Simulation summary

Calculations on ordered ZrS₀.₅Se₀.₅Te [P3m1, No. 156] ([11-20], [1-100] shear strain component = +2.25%) with PBE+D3(BJ) yield a density of states within about 0.2 eV of the Fermi level of 0.225 states/eV per atom, an energy relative to the unstrained cell of 1.325 meV/atom and a shear stress of 0.748 GPa.